Simulation summary

Co2Mn3Ni (space group P4/mmm, #123)
functional: DFT (PBEsol)
volume per atom: 11.4 Å3/atom

Be2F6Zn (space group C222, #21), +0.8% biaxial strain parallel to (001)
functional: DFT (r2SCAN)
volume per atom: 14.9 Å3/atom